NbIr3 [Pm-3m] by PET-OMat-S (machine-learned potential) -> shear modulus (Hill average) 191.0 GPa, Young's modulus (Hill average) 469.9 GPa, elastic constant C11 475.1 GPa, elastic constant C12 197.9 GPa, elastic constant C44 236.7 GPa, Poisson's ratio (Hill average) 0.230
NbHf₃C₂N₂ [Cm], under uniaxial strain of -3% in the [001] direction by PET-MAD-S 1.6 (machine-learned potential) -> energy relative to the unstrained cell 11.79 meV/atom, uniaxial stress, positive in tension -10.60 GPa
Pt₂CoNi [Cmmm], ε_biax = -2% in the (010) plane by DFT (PBEsol) -> longest distance from Ni to its first shell of neighbours 2.619 Å, strain normal to the (010) plane 2.322 %
ZnMg₃O₄ [Pm3̄m] by r2SCAN meta-GGA -> volume 9.4 Å³ per atom